Crystal  Symmetry  Functional  Result
H2 I4 Tb1 Y1  P-6m2  r2SCAN+rVV10  closest Tb–H contact distance 2.30 Å; closest Y–H contact distance 2.30 Å; closest Tb–I contact distance 3.12 Å; closest Y–I contact distance 3.12 Å
Cd1 F6 Li1 Zn1  P4_2nm  r²SCAN  closest Zn–F contact distance 1.93 Å; closest Li–F contact distance 2.00 Å; closest Cd–F contact distance 2.13 Å
Ni3 Sb2 Te2  Cm  r²SCAN  closest Ni–Te contact distance 2.55 Å; closest Ni–Sb contact distance 2.56 Å
Au5 Ca6 P1  Cmmm  r²SCAN  closest Ca–Au contact distance 3.04 Å; closest Ca–P contact distance 3.06 Å
C25H20Cl4O8S4Si  I-4  r2SCAN+rVV10  closest H–C contact distance 1.08 Å; closest C–O contact distance 1.36 Å; minimum C–C interatomic distance 1.37 Å; closest C–S contact distance 1.71 Å; closest C–Cl contact distance 1.78 Å; closest Si–C contact distance 1.84 Å
Br5 Co1 Cs1 Cu1  P-1  r2SCAN+U+rVV10  closest Co–Br contact distance 2.38 Å; closest Cu–Br contact distance 2.40 Å; closest Cs–Br contact distance 3.61 Å
Cd2 F7 Tl3  I4/mmm  r²SCAN  closest Cd–F contact distance 2.21 Å; closest Tl–F contact distance 2.59 Å
Ba5Ga2Sb  I4/mcm  r²SCAN  minimum Ga–Ga interatomic distance 2.57 Å; closest Ba–Ga contact distance 3.49 Å; closest Ba–Sb contact distance 3.72 Å
Cl1 Cu1 F2  P-1  r2SCAN+rVV10  closest Cu–F contact distance 1.90 Å; minimum Cl–Cl interatomic distance 1.99 Å
TaPd5Au2  I4/mmm  r²SCAN  minimum Pd–Pd interatomic distance 2.73 Å; closest Ta–Pd contact distance 2.73 Å; minimum Au–Au interatomic distance 2.83 Å
CdRuTeO6  P-31c  r²SCAN  closest Te–O contact distance 1.95 Å; closest Ru–O contact distance 1.99 Å; closest Cd–O contact distance 2.32 Å
YCoAsH  P4/nmm  r²SCAN  closest Y–H contact distance 2.31 Å; closest Co–As contact distance 2.33 Å
O13 Pb4 Sb2 Sn2  Imm2  r²SCAN  closest Sb–O contact distance 1.97 Å; closest Sn–O contact distance 2.04 Å; closest Pb–O contact distance 2.30 Å
TlFeC3O4N  P213  r²SCAN  closest C–O contact distance 1.16 Å; closest O–N contact distance 1.18 Å; closest Fe–N contact distance 1.64 Å; closest Tl–O contact distance 3.01 Å
Au4 Ga1 Hf1  Cmmm  r²SCAN  minimum Au–Au interatomic distance 2.84 Å; closest Au–Ga contact distance 2.85 Å; closest Hf–Au contact distance 2.85 Å
C6H16N4O6  P2_1/c  r2SCAN+rVV10  closest H–N contact distance 1.04 Å; closest C–H contact distance 1.09 Å; closest O–N contact distance 1.24 Å